Q: What does transition-state theory on r²SCAN+rVV10 give for the reaction MoCl5 → MoCl4* + Cl* at a full inhibitor layer of trimethoxy(propyl)silane (bound by Si(nPr)(OMe)3 → SiC6H15O3* + ½ H2; 1.4 per nm²), less one molecule per cell, on bare (0001) face of cobalt (supercell area 1.47 nm², p_gas = 10 Pa) (remark: not checked against measurements; an unconfirmed saddle; with estimated vibrations)?
A: The log10 of the prefactor of the reaction from the adsorbed state in s⁻¹ at 400 °C is 13.2 and the lg(k/s⁻¹) for the reaction starting from the adsorbed state, 400 °C is 12.5.